First-principles data

When Hf on Y's site in Y2(CN2)3 in C2/m (in equilibrium with the phases into which the crystal would decompose) is calculated with r2SCAN with HSE06 band edges (remark: further charges may be stable), the formation energy with Fermi level in mid gap is 1.44 eV. When Mg on Na's site in KNaNdTaO5 in P4/nmm (in the growth that favours it most) is calculated with r2SCAN with HSE06 band edges, the formation energy with Fermi level in mid gap is -0.90 eV. We ran r2SCAN with HSE06 band edges on the Ba vacancy in orthorhombic Ba2InGaO5 in Imma (optimal growth conditions for forming the defect) (remark: further charges may be stable) and found that its formation energy with Fermi level in mid gap is 1.74 eV. When interstitial Li in beta-TeO2 in Pbca (in the growth that favours it most) is calculated with r2SCAN+rVV10 with HSE06 band edges (remark: further charges may be stable), the formation energy with Fermi level in mid gap is 0.41 eV.